Calculated properties

1. orthorhombic Mg$_{2}$CoSe$_{3}$ in Pmmn: r2SCAN+rVV10 maximum local magnetic moment 1.86 μB, μ$_{0M}$ 0.00 T, magnitude of the spin polarization at the Fermi level 0.00 %, ferromagnetic stabilization energy relative to the lowest competing magnetic order -120 meV per magnetic atom
2. triclinic BaCo$_{2}$SnN$_{2}$ in P1: r2SCAN calculated energy gap 0.0 eV
3. monoclinic La$_{7}$B in P2$_{1}$/m: r2SCAN maximum local magnetic moment 0.36 μB, μ$_{0M}$ 0.00 T, magnitude of the spin polarization at the Fermi level 2 %
4. ZrFe2Co2Al8 in P4/nmm: r2SCAN volume per atom 14 Å³/atom
5. monoclinic CuTaO$_{3}$ in C2/m: r2SCAN modulus of rigidity (G) 32 GPa, Young's modulus E 81 GPa
6. monoclinic V$_{2}$NiH$_{6}$ in P2$_{1}$/m: r2SCAN bulk modulus B$_{0}$ 105 GPa
7. trigonal Ge$_{5}$Si$_{3}$O$_{16}$ in P3$_{1}$21: r2SCAN calculated lowest direct bandgap 4.93 eV
8. orthorhombic YMoAlC in Amm2: r2SCAN (remark: the magnetic order is undecided) net spin moment 0.1 Bohr magnetons per atom
9. monoclinic CaInO(AsO$_{4}$) in P2$_{1}$/c: r2SCAN+U+rVV10 calculated lowest direct bandgap 3.28 eV
10. cubic MgO in Fm-3m: the RPA on formation and cohesion (on r2SCAN's orbitals) random-phase-approximation (RPA) formation energy -3.07 eV/atom, atomisation energy per atom within the random phase approximation (RPA) 4.98 eV/atom [experiment: formation enthalpy = -601.5 kJ/mol (298.15 K), cohesive energy = 1000 kJ/mol]
11. tetragonal AgAs$_{3}$ in I-42d: r2SCAN+rVV10 heat of formation 0.2 eV/atom
12. monoclinic Ti$_{3}$CTe in C2/m: r2SCAN+rVV10 crystal density 6.17 g/cm3, signed distance to the hull of all other phases (positive above) 152 meV/atom, crystal binding energy relative to isolated atoms 5.66 eV/atom, Fermi-level density of states 0.49 per eV per atom
13. monoclinic Bi$_{2}$PtO$_{6}$ in C2/c: r2SCAN+rVV10 volume per atom 13 Å³/atom
14. monoclinic BaSi$_{2}$ in P2$_{1}$/m: LAK heat of formation -0.3 eV/atom [experiment: BaSi2 (Pnma): formation enthalpy = -0.529 eV/atom (298 K)]
15. orthorhombic Zr(CN$_{2}$)$_{2}$ in Pbcn: r2SCAN+rVV10 crystal density 2.74 g/cm3, signed distance to the hull of all other phases (positive above) 76 meV/atom, crystal binding energy relative to isolated atoms 6.40 eV/atom
16. orthorhombic La$_{2}$Ge$_{2}$VN$_{5}$ in P2$_{1}$2$_{1}$2$_{1}$: r2SCAN volume per atom 16 Å³/atom